Calculated properties

ZrTa$_2$C$_3$ (space group P$\bar{3}$m1, #164) was studied in DFT (LDA) (remark: doubtful: it includes the strain energy of another functional's geometry), where its ΔH$_f$ equals -0.78 eV/atom.
MgCdIn$_4$S$_8$ (space group F$\bar{4}$3m, #216) was studied in LAK (remark: doubtful: it includes the strain energy of another functional's geometry), where its ΔH$_f$ equals -1.03 eV/atom.